Simulation summary

Q: What does SCAN give for ZrWC (#156)?
A: The electronic DOS in a window of about ±0.2 eV centered on the Fermi energy is 0.350 states/eV per atom and the mean carrier speed at the Fermi energy is 2.182 10⁵ m/s.

Task: estimate the DFT-PBEsol result for hcp Pd (#194) (under an applied pressure of 6 GPa).
Answer: electronic DOS in a window of about ±0.2 eV centered on the Fermi energy 2.206 states/eV per atom and mean carrier speed at the Fermi energy 2.399 10⁵ m/s

Task: estimate the r²SCAN+rVV10 result for TaMoP2Cl2 (#187) (under an applied pressure of 1 GPa).
Answer: electronic DOS in a window of about ±0.2 eV centered on the Fermi energy 0.626 states/eV per atom

Task: estimate the LDA (VWN) result for TiTaSi2 (#187) (uniaxial strain ε = +1.2% along [001]).
Answer: electronic DOS in a window of about ±0.2 eV centered on the Fermi energy 0.443 states/eV per atom and mean carrier speed at the Fermi energy 6.222 10⁵ m/s

Task: estimate the rev-vdW-DF2 result for ScBN2 (#25) (with the lattice vectors of GaBN2).
Answer: electronic DOS in a window of about ±0.2 eV centered on the Fermi energy 0.170 states/eV per atom

Q: What does DFT (LDA) give for Fe2PtNi (#25) ((010)-plane biaxial strain: -1.5%)?
A: The electronic DOS in a window of about ±0.2 eV centered on the Fermi energy is 0.899 states/eV per atom, the mean carrier speed at the Fermi energy is 2.937 10⁵ m/s, the spin polarization near the Fermi level is -24.90 %, the maximum site-projected spin moment is 2.564 Bohr magnetons, the energy difference ΔE with respect to the unstrained lattice is 8.258 meV/atom and the mean biaxial stress (tension positive) is -7.931 GPa.

Task: estimate the PBEsol+SOC result for TiNbGe4 (Amm2).
Answer: electronic DOS in a window of about ±0.2 eV centered on the Fermi energy 0.562 states/eV per atom

Q: What does DFT-PBE give for La2AuZn (#123) ((001)-plane biaxial strain: +0.8%)?
A: The electronic DOS in a window of about ±0.2 eV centered on the Fermi energy is 0.951 states/eV per atom and the mean biaxial stress (tension positive) is 0.619 GPa.

Q: What does DFT-PBE give for MoRh (#123)?
A: The electronic DOS in a window of about ±0.2 eV centered on the Fermi energy is 0.514 states/eV per atom and the mean carrier speed at the Fermi energy is 7.311 10⁵ m/s.

Q: What does DFT-PBEsol give for Cs2SnPCl (#187) (with the lattice vectors of Cs2TiPCl) (remark: doubtful)?
A: The electronic DOS in a window of about ±0.2 eV centered on the Fermi energy is 0.414 states/eV per atom.

Q: What does DFT-PBEsol give for MnNi2Zn (#47) (strained +4.5% in shear between [010] and [100])?
A: The electronic DOS in a window of about ±0.2 eV centered on the Fermi energy is 0.418 states/eV per atom, the mean carrier speed at the Fermi energy is 4.705 10⁵ m/s, the spin polarization near the Fermi level is 6.21 %, the maximum site-projected spin moment is 3.555 Bohr magnetons, the energy difference ΔE with respect to the unstrained lattice is 9.667 meV/atom and the stress in shear is 5.909 GPa.

Task: estimate the DFT-PBE result for Ti2Si (#166).
Answer: electronic DOS in a window of about ±0.2 eV centered on the Fermi energy 0.535 states/eV per atom and mean carrier speed at the Fermi energy 2.143 10⁵ m/s

Task: estimate the AM05 result for TiSnN2 (#166) (under an applied pressure of 7.5 GPa).
Answer: electronic DOS in a window of about ±0.2 eV centered on the Fermi energy 0.179 states/eV per atom and mean carrier speed at the Fermi energy 2.859 10⁵ m/s

Q: What does optB88-vdW give for ZnAl (#166)?
A: The electronic DOS in a window of about ±0.2 eV centered on the Fermi energy is 0.342 states/eV per atom and the mean carrier speed at the Fermi energy is 14.02 10⁵ m/s.

Task: estimate the rev-vdW-DF2 result for PbSi4C3Ge2 (R3m).
Answer: electronic DOS in a window of about ±0.2 eV centered on the Fermi energy 0.182 states/eV per atom

Task: estimate the DFT-PBE result for TaNb3CN3 (#25) (+1% strain along [001], no Poisson relaxation).
Answer: electronic DOS in a window of about ±0.2 eV centered on the Fermi energy 0.378 states/eV per atom, energy difference ΔE with respect to the unstrained lattice 1.876 meV/atom and uniaxial tensile stress (negative in compression) 5.228 GPa

Q: What does RPBE give for rhombohedral LaCoO3?
A: The electronic DOS in a window of about ±0.2 eV centered on the Fermi energy is 0.742 states/eV per atom, the spin polarization near the Fermi level is -69.78 % and the maximum site-projected spin moment is 1.171 Bohr magnetons.

Q: What does WC give for IrRh2Al3 (#65)?
A: The electronic DOS in a window of about ±0.2 eV centered on the Fermi energy is 0.304 states/eV per atom.

Q: What does DFT-PBE give for Pt3NiGe2Si2 (#6) ((001)-plane biaxial strain: -4.5%)?
A: The electronic DOS in a window of about ±0.2 eV centered on the Fermi energy is 0.346 states/eV per atom, the energy difference ΔE with respect to the unstrained lattice is 50.33 meV/atom and the mean biaxial stress (tension positive) is -11.47 GPa.

Task: estimate the optB86b-vdW result for ThAu2Al2 (#129).
Answer: electronic DOS in a window of about ±0.2 eV centered on the Fermi energy 0.410 states/eV per atom

Q: What does LDA (VWN) give for W3TaSi5 (#8)?
A: The electronic DOS in a window of about ±0.2 eV centered on the Fermi energy is 0.378 states/eV per atom.

Q: What does DFT-PBEsol give for FeCoPtNi (#47)?
A: The electronic DOS in a window of about ±0.2 eV centered on the Fermi energy is 0.731 states/eV per atom, the mean carrier speed at the Fermi energy is 3.662 10⁵ m/s, the spin polarization near the Fermi level is -39.54 % and the maximum site-projected spin moment is 2.846 Bohr magnetons.

Task: estimate the DFT-PBEsol result for CdGeP2 (#160).
Answer: electronic DOS in a window of about ±0.2 eV centered on the Fermi energy 0.257 states/eV per atom and mean carrier speed at the Fermi energy 3.759 10⁵ m/s

Q: What does DFT-PBEsol give for a sheet of CoMoS2Se2?
A: The electronic DOS in a window of about ±0.2 eV centered on the Fermi energy is 0.579 states/eV per atom, the spin polarization near the Fermi level is 52.52 % and the maximum site-projected spin moment is 0.716 Bohr magnetons.

Task: estimate the DFT-PBE result for CaMnAsBi (#119) (with the lattice vectors of BaMnAsBi) (remark: doubtful).
Answer: electronic DOS in a window of about ±0.2 eV centered on the Fermi energy 0.343 states/eV per atom

Q: What does LAK give for Ga2Al2PSb3 (#160)?
A: The electronic DOS in a window of about ±0.2 eV centered on the Fermi energy is 0.018 states/eV per atom.

Task: estimate the rSCAN result for Zr2VRu3Si3 (#38) ((001)-plane biaxial strain: +2%).
Answer: electronic DOS in a window of about ±0.2 eV centered on the Fermi energy 0.500 states/eV per atom, spin polarization near the Fermi level 30.89 % and maximum site-projected spin moment 1.612 Bohr magnetons

Q: What does DFT-PBE give for B2 NiSi (Pm-3m)?
A: The electronic DOS in a window of about ±0.2 eV centered on the Fermi energy is 0.314 states/eV per atom, the mean carrier speed at the Fermi energy is 6.852 10⁵ m/s and the energy difference ΔE with respect to the P213 phase is 124.5 meV/atom.

Q: What does DFT (LDA) give for AuLaH4 (#65) (under an applied pressure of 4.5 GPa)?
A: The electronic DOS in a window of about ±0.2 eV centered on the Fermi energy is 0.105 states/eV per atom.

Task: estimate the DFT-PBEsol result for GeCu2O4 (#121).
Answer: electronic DOS in a window of about ±0.2 eV centered on the Fermi energy 0.471 states/eV per atom

Q: What does DFT (LDA) give for WSnS2Se2 (#187)?
A: The electronic DOS in a window of about ±0.2 eV centered on the Fermi energy is 0.293 states/eV per atom.

Q: What does DFT (r2SCAN) give for rutile IrO2 ((110)-plane biaxial strain: -1%)?
A: The electronic DOS in a window of about ±0.2 eV centered on the Fermi energy is 0.479 states/eV per atom, the energy difference ΔE with respect to the unstrained lattice is 5.286 meV/atom and the mean biaxial stress (tension positive) is -7.657 GPa.